{"formula": "Sn2Ti6As", "sg": "P-62m, no. 189", "xc": "PBEsol", "cell volume per atom [Å^3/atom]": 17.5}
{"formula": "CoRu5Ta2", "sg": "P4/mmm, no. 123", "xc": "PBEsol", "DOS near EF (about ±0.2 eV) [states/eV per atom]": 1.127}
{"formula": "Rh3IrCaSr", "sg": "R3m, no. 160", "xc": "r2SCAN", "cell parameter a [Å]": 5.423, "cell parameter along the c axis [Å]": 12.99, "ρ_calc [g/cc]": 9.464, "mean nearest-neighbour (NN) spacing [Å]": 2.820, "shortest bond length from Ca to its first coordination sphere [Å]": 3.108, "longest Ca bond length in the first coordination shell [Å]": 3.306}
{"formula": "SnZnCdO4", "sg": "Pmma, no. 51", "xc": "PBEsol", "cell volume per atom [Å^3/atom]": 12.9}
{"formula": "CoTi2", "sg": "I4/mmm, no. 139", "case": "uniaxial [110] strain of +2.4%, laterally clamped", "xc": "PBEsol+DMFT", "largest long-lived d-shell local moment in the paramagnetic state [μ_B]": 0.313, "maximum instantaneous local moment of a d shell [μ_B]": 1.651, "mass enhancement m*/m": 1.406}
{"formula": "Bi2Sb2Te3S3", "sg": "Pm, no. 6", "xc": "PET-MAD-S 1.6+D3(BJ) (machine-learned potential)", "formation enthalpy [eV/atom]": -0.28}
{"formula": "ScGdP2", "sg": "R-3m, no. 166", "xc": "r2SCAN", "formation enthalpy [eV/atom]": -1.72}
{"formula": "NiCoRuV", "sg": "Pmmm, no. 47", "xc": "PBEsol", "formation enthalpy [eV/atom]": -0.18}
{"formula": "C10H10F6IN2P", "sg": "C2/m, no. 12", "xc": "HSE06+D3(BJ)", "computed energy band gap [eV]": 4.70}
{"formula": "Ir9MnV2", "sg": "P4/mmm, no. 123", "xc": "r2SCAN", "remark": "not the ground state", "net spin moment [μ_B/atom]": 0.28}
{"formula": "PbAu2Sb", "sg": "P4/mmm, no. 123", "xc": "HSE06", "DOS near EF (about ±0.2 eV) [states/eV per atom]": 0.398, "mean Fermi speed [10⁵ m/s]": 12.26}
{"formula": "YCaPTe", "sg": "R3m, no. 160", "xc": "AM05+U", "computed energy band gap [eV]": 0.26}
{"formula": "Al5In2P5Sb2", "sg": "R3m, no. 160", "case": "uniaxial strain ∥ [11-20]: +1.5%", "xc": "PBEsol", "cell volume per atom [Å^3/atom]": 24.4}
{"formula": "AlAuZr", "sg": "Imma, no. 74", "xc": "PET-MAD-S 1.6 (machine-learned potential)", "remark": "without LO-TO splitting", "top zone-centre optical mode [cm^-1]": 403}
{"formula": "Ag5Hf", "sg": "P4/mmm, no. 123", "xc": "TPSS", "optical reflectivity at a wavelength of 589 nm [%]": 76.33, "optical constant n at 589 nm": 1.182, "optical constant n at 193 nm": 1.029, "imaginary part of the refractive index at 193 nm": 1.487}
{"formula": "Zr3TiC2In2", "sg": "P3m1, no. 156", "xc": "PBEsol", "bulk modulus B0 [GPa]": 130}
{"formula": "Cr2Ti2N3", "sg": "I4/mmm, no. 139", "case": "under +6.75% shear between [110] and [001]", "xc": "LDA", "computed energy band gap [eV]": 0.00}
{"formula": "Mg3Y3PtAuAl", "sg": "P-6", "xc": "BEEF-vdW", "optical reflectivity at a wavelength of 589 nm [%]": 64.77, "optical constant n at 589 nm": 2.091, "imaginary part of the refractive index at 589 nm": 3.767, "optical constant n at 193 nm": 0.945, "imaginary part of the refractive index at 193 nm": 1.845}
{"formula": "WCo", "sg": "Pm-3m, no. 221", "xc": "PBEsol", "remark": "not the ground state", "net spin moment [μ_B/atom]": 0.79}
{"formula": "Sn6Pb2TeSe7", "sg": "I4/mmm", "xc": "PET-OMAD-S (machine-learned potential)", "lowest zone-center optical phonon frequency (negative if imaginary) [cm^-1]": -39.82}
{"formula": "TaLu6O12", "sg": "R-3, no. 148", "xc": "MACE-MPA-0 (machine-learned potential)", "VRH shear modulus G [GPa]": 69.42, "Young's modulus (Voigt–Reuss–Hill average) [GPa]": 181.3, "elastic stiffness constant C11 [GPa]": 242.9, "elastic stiffness constant C12 [GPa]": 114.5, "elastic stiffness constant C13 [GPa]": 99.93, "elastic stiffness constant C33 [GPa]": 288.5}
{"formula": "Y8ON", "sg": "C2", "case": "+3% biaxial strain in the (010) plane, other dimensions held", "xc": "r2SCAN", "DOS near EF (about ±0.2 eV) [states/eV per atom]": 1.461, "strain-induced change in total energy [meV per atom]": 14.64, "average of the two in-plane principal stresses (tension taken as positive) [GPa]": 2.506}
{"formula": "GaInNAs", "sg": "Pmm2, no. 25", "xc": "PET-OMAD-S (machine-learned potential)", "bulk modulus B0 [GPa]": 93}
{"formula": "BiLuSr2O6", "sg": "C2/m, no. 12", "xc": "PBEsol", "cell volume per atom [Å^3/atom]": 14.5}